According to PBEsol on r²SCAN geometries, Be on W's site in WSi2 (space group I4/mmm) (rich limits set by the pure elements or spontaneous vacancies, ignoring other compounds) (remark: not checked against measurements; may not be converged with the cell's size) has a Be impurity formation energy in the W-rich limit, referenced to bulk Be of 3.52 eV and a Be impurity formation energy in the Si-rich limit, referenced to bulk Be of 2.18 eV. According to HSE06 on r²SCAN+rVV10 geometries, ZrO<sub>2</sub>:(La,Mo) in the polar Pca2₁ phase, on 6.25% and 3.12% of cation sites respectively (at zero stress, one Zr<sub>29</sub>La<sub>2</sub>MoO<sub>64</sub> SQS realization, spatially uniform switching, roles of polar and spacer layers exchanged) has a theoretical band gap (at the transition state) of 3.40 eV. At the RPBE//rev-vdW-DF2 level, the reaction AlCpCl* → AlCl* + (Cp)* on Al-terminated D023-ZrAl3(110) shows an E<sub>TS</sub> − E<sub>IS</sub>, with the adsorbed reactant as initial state of 0.32 eV. According to DFT-r2SCAN, an N dangling bond bonded to two Si, close to the interface of Si<sub>3</sub>N<sub>4</sub> on polar GaN faces (3.3 Å into the amorphous Si3N4 from interface 1, the Ga face, (0001), of GaN against Si3N4, total charge 0, reaction: N• + H2 → N-H + H) (remark: one path at one site in one model; not checked against measurements) has an activation energy of the forward reaction of 0.20 eV, a reverse energy barrier of 0.69 eV and a ΔE<sub>rxn</sub> of -0.49 eV. According to DFT-PBEsol, a single Ru adatom at a square-microfacet (A-type) step on Ru(0001) with Ni occupying every third site along its edge (remark: functionals disagree on its spin; the added element's arrangement is assumed) has an E<sub>step</sub> − E<sub>terrace</sub> (adatom at the lower step edge) of -1.084 eV. At the collision-limit rate theory on CCSD(T)//ωB97X-D3(BJ) level, the metathesis reaction HfHI<sub>3</sub> + AlH<sub>3</sub> → HfH<sub>2</sub>I<sub>2</sub> + AlH<sub>2</sub>I in the gas phase (remark: not checked against measurements; no saddle was found, and the real rate may be far lower; the pair may be trapped as a complex) shows a log10 rate constant (upper bound, cm3 molecule-1 s-1, 100 °C, high-P limit) of -15.7, a log10 rate constant (upper bound, cm3 molecule-1 s-1, 200 °C, high-P limit) of -14.0, a log10 rate constant (upper bound, cm3 molecule-1 s-1, 300 °C, high-P limit) of -12.8 and a log10 rate constant (upper bound, cm3 molecule-1 s-1, 400 °C, high-P limit) of -12.0. At the RPBE level, B in an interstitial position in Ni (space group No. 225) (FM, lowest-energy site, B coordinated by 6 Ni) (remark: rough, from a coarse k-mesh) shows a defect relaxation volume of 8.5 Å^3. According to G0W0@ωB97X-D3(BJ)//ωB97X-D3(BJ), gaseous ZnCl(NC4H8) (name: chloro(pyrrolidino)zinc) (remark: not checked against measurements) has a vertical ionization energy from occupied level 14 (counted from the HOMO, degenerate levels as one) of 19.2 eV, a vertical ionization energy from occupied level 15 (counted from the HOMO, degenerate levels as one) of 19.4 eV, a vertical ionization energy from occupied level 16 (counted from the HOMO, degenerate levels as one) of 23.2 eV, a vertical ionization energy from occupied level 17 (counted from the HOMO, degenerate levels as one) of 23.8 eV, a vertical ionization energy from occupied level 18 (counted from the HOMO, degenerate levels as one) of 24.4 eV and a vertical ionization energy from occupied level 19 (counted from the HOMO, degenerate levels as one) of 27.8 eV. According to DFT-r2SCAN, interstitial H at the Σ3 (112)[1-10] symmetric tilt grain boundary in diamond-cubic Si (most stable interstitial site, charge -1, one solute atom per 1.45 nm²) (remark: not checked against measurements; no finite-size charge correction) has a ΔE<sub>seg</sub> from a bulk Si interstitial site (negative = attractive) of -0.75 eV. At the HISS level, a Si dangling bond back-bonded to three Si atoms near the HfO<sub>2</sub>/Si(001) interface (0.7 Å into the Si from interface 2, the lower (001) face of Si against HfO2, total charge -1, reaction: Si-H + H in a bond of the channel → bare Si + H2) (remark: one path at one site in one model; the atom ends bonded to another, not bare; only one step of a longer route, starting from an intermediate; the products have a lower arrangement; the same calculation in HSE06 missed its lab check) shows a reverse energy barrier of 0.87 eV and a ΔE<sub>rxn</sub> of 0.25 eV. At the RPBE-D3//r²SCAN+rVV10 level, CH<sub>4</sub> on α-Al<sub>2</sub>O<sub>3</sub>(0001) after chlorination, with terminal Cl at 5.1/nm² and bridging OH at 5.1/nm² (coverage 0.73 × 10¹⁴ cm⁻², molecular state) (remark: not checked against measurements) shows a binding energy to the surface (negative if bound) of -0.11 eV. According to LC-ωPBE-D3(BJ)/SMD//B3LYP-D4 with no outer waters, the aqueous conversion of [Ru(C2H3O2)2(OH)(H2O)3] (octahedral, doublet, ligand bound by 2 carboxyl O) to [Ru(C2H3O2)2(OH)(H2O)2] (octahedral, doublet, ligand bound by 3 carboxyl O) (balanced by liquid water; ligand, in any protonation state: acetate) (remark: not checked against measurements) has a ΔG⦵ at 25 °C of 17.5 kJ mol⁻¹. According to PBEsol ΔSCF on r²SCAN+rVV10 geometries, an O atom (in C9H24N3O3Zr; bonded to 2 O) of the adsorbed product of the step O-Zr(NEtMe)3* + O3 → O-Zr(NEtMe)2(NMeCHMe-OOOH)* (earlier: Zr(NEtMe)4 binds at O-H and loses NEtMe as HNEtMe) on (101)-oriented α-cristobalite SiO<sub>2</sub> with a single-silanol surface concentration of 4.9 × 10¹⁴ cm⁻² (adsorbed at an areal density of 0.61/nm²) (remark: its lab check passed, but had no case like this; the product may have lower forms; less sure, as electrons probably drifted into a level that the hole pulls down) has an O 1s BE (vs. E<sub>vac</sub> of the adsorbate-free surface, one-point calibration to experiment) of 540.16 eV and an O 1s binding energy shift relative to the substrate peak of 2.22 eV. According to rev-vdW-DF2, the PtSSe/HfS<sub>2</sub> heterobilayer (PtSSe on top, ordered S-Pt-Se from the bottom) at the midpoint between the AbC AbC and AbC BcA stackings (anion positions in capital letters, lowest plane first, strained to remove the lattice mismatch) (remark: not checked against measurements) has an electrostatic potential of the top vacuum region relative to the bottom one of 649.7 mV. According to harmonic transition-state theory on optB88-vdW//rev-vdW-DF2, the reaction Ir(Cp)* + O* → Ir(cyclo[CCHCHCHCH])* + OH* on Ir(211) (remark: the same calculation in rev-vdW-DF2 missed its lab check on barriers; an adsorbate's ring lies on the surface, and has nearly left its metal) has a 300 °C reverse rate constant per site at unit coverages, log10(k/s⁻¹) of 4.7. At the r²SCAN ΔSCF on r²SCAN+rVV10 geometries level, an F atom (in C4HF6; bonded to C, and to Hf of the surface) of reacted hexafluorobutadiene (turned into C4HF6 (with H from the slab, on Hf and O)) on hydroxylated monoclinic HfO2(001), with 7.6 bridging OH per nm² (coverage 0.95 per nm²) (remark: not checked against measurements; other products may be lower) shows an E<sub>B</sub>(F 1s) minus E<sub>B</sub> of F bonded to C in gaseous C<sub>4</sub>F<sub>6</sub> (F–C 1.35 Å) of -1.66 eV, an initial-state part of the F 1s shift (relative to F bonded to C in gaseous C4F6, F-C 1.35 Å) of 0.13 eV and a final-state (screening) part of the F 1s shift (relative to F bonded to C in gaseous C4F6, F-C 1.35 Å) of -1.79 eV.